{"formula": "Na2Mn3Cl8", "sg": "No. 166", "case": "substitutional oxygen on the chlorine site (3-fold site), 1 in 16", "xc": "LDA+U", "cell spin magnetic moment [μB]": 29, "maximum local spin moment [μB]": 4.563}
{"formula": "Ca3Mg7Zn2", "sg": "R-3m", "case": "Au substituting for Zn, 1 in 8", "xc": "DFT (r2SCAN)", "density of states N(E) averaged over approximately EF ± 0.4 eV [states/eV per atom]": 0.549}
{"formula": "TaFe2Sn", "sg": "Fm-3m", "xc": "DFT-PBEsol", "remark": "not the ground state", "density of states N(E) averaged over approximately EF ± 0.4 eV [states/eV per atom]": 0.669, "DOS spin polarization near EF [%]": 61.58, "maximum local spin moment [μB]": 0.627}
{"formula": "FeCo4Ni4", "sg": "No. 139", "xc": "DFT-PBEsol", "mean atomic volume [Å^3/atom]": 10.5}
{"formula": "TiGa", "sg": "P-1", "case": "neutral H interstitial, 32-atom cell", "xc": "DFT (LDA)", "density of states N(E) averaged over approximately EF ± 0.4 eV [states/eV per atom]": 0.733}
{"formula": "ZrSi3O8", "sg": "No. 65", "case": "neutral silicon vacancy (site 2 of 2), 24-atom cell", "xc": "SCAN", "cell spin magnetic moment [μB]": 4, "maximum local spin moment [μB]": 0.652}
{"formula": "YNiGe2 (100) surface", "sg": "No. 63", "case": "6.1 Å film", "xc": "hybrid DFT (HSE06)", "computed bandgap energy [eV]": 0.00}
{"formula": "Mg2AgGa8", "sg": "No. 123", "case": "neutral gallium vacancy (site 2 of 3), 33-atom cell, from the pure elements", "xc": "r²SCAN+SOC", "remark": "doubtful: it includes the strain energy of another functional's geometry", "E_f [eV]": 0.37}
{"formula": "ZrTiSn (100) surface", "sg": "No. 129", "case": "9.9 Å film", "xc": "DFT (r2SCAN)", "work function φ [eV]": 3.93}
{"formula": "K4In4AsP3", "sg": "No. 1", "xc": "PET-MAD-S 1.6+D3(BJ) (machine-learned potential)", "highest Γ-point phonon frequency of the simulation cell [1/cm]": 282.4, "ΔE_mix vs. C2/m KInP and C2/m KInAs [meV/atom]": 1.162}
{"formula": "L12 Ni3Al", "case": "substitutional germanium on the aluminum site, 25% Ge", "xc": "PBEsol+DMFT", "long-time d-shell moment in the paramagnet (maximum over sites) [μB]": 0.137, "maximum instantaneous local moment of a d shell [μB]": 1.000}
{"formula": "La2Ir2Pt4Zn", "sg": "No. 12", "xc": "PET-OMAD-S (machine-learned potential)", "Hill-averaged shear modulus GH [GPa]": 44.61, "Hill Young's modulus EH [GPa]": 122.0, "highest Γ-point phonon frequency of the simulation cell [1/cm]": 230.0, "ΔE_mix vs. P-3m1 La2Pt6Zn and P-3m1 La2Ir6Zn [meV/atom]": 28.89, "Poisson's ratio νH in the Hill approximation": 0.367, "vL (polycrystal) [km/s]": 3.744}
{"formula": "HfNi3Ge2", "sg": "P63/mmc", "case": "(10-10) surface, 10.5 Å film", "xc": "GAM", "computed bandgap energy [eV]": 0.00}
{"formula": "FeCu2Al4 (0001) surface", "sg": "No. 166", "case": "19.7 Å film", "xc": "PBEsol+SOC", "density of states N(E) averaged over approximately EF ± 0.2 eV [states/eV per atom]": 0.448, "maximum local spin moment [μB]": 0.587, "maximum absolute local orbital moment [μB]": 0.019}
{"formula": "GaAl4AsSb4 (11-20) surface", "sg": "No. 160", "case": "8.6 Å film", "xc": "vdW-DF-cx", "conduction band minimum below the vacuum level [eV]": 4.17}
{"formula": "LaZn2GaGe", "sg": "Imm2", "xc": "PET-MAD-S 1.6 (machine-learned potential)", "remark": "without LO-TO splitting", "highest-frequency Γ mode without LO–TO splitting [1/cm]": 213}
{"formula": "SrCu2In5", "sg": "No. 12", "xc": "DFT-PBEsol", "density of states N(E) averaged over approximately EF ± 0.2 eV [states/eV per atom]": 0.307}
{"formula": "BaSrCa6Se8", "sg": "Imm2", "xc": "PET-OMat-S (machine-learned potential)", "S-wave velocity of the polycrystalline material [km/s]": 2.692, "Debye temperature derived from elastic moduli [K]": 289.9}
{"formula": "MgYAl4 (100) surface", "sg": "No. 71", "case": "11.2 Å film", "xc": "r²SCAN+rVV10", "surface energy per unit area [J m-2]": 1.29}
{"formula": "Al2SSe2 (010) surface", "sg": "No. 44", "case": "11.3 Å film", "xc": "hybrid DFT (HSE06)", "conduction band minimum below the vacuum level [eV]": 3.61}
{"formula": "Rb2AgBiCl6 (100) surface", "sg": "No. 87", "case": "3.7 Å film", "xc": "DFT (LDA)", "conduction band minimum below the vacuum level [eV]": 5.41}
{"formula": "D019 Co3Pt (0001) surface", "case": "8.2 Å film", "xc": "DFT (LDA)", "remark": "doubtful", "density of states N(E) averaged over approximately EF ± 0.2 eV [states/eV per atom]": 1.002, "DOS spin polarization near EF [%]": -64.30}
{"formula": "BaCa2Mg2Sn2", "sg": "No. 166", "case": "substitutional lead on the magnesium site, 1 in 8", "xc": "DFT-PBEsol", "density of states N(E) averaged over approximately EF ± 0.4 eV [states/eV per atom]": 0.321}
{"formula": "ThRuSi3", "sg": "No. 107", "case": "neutral hydrogen interstitial, 25-atom cell, from the pure elements", "xc": "r²SCAN+SOC", "remark": "doubtful: it includes the strain energy of another functional's geometry", "E_f [eV]": 0.57}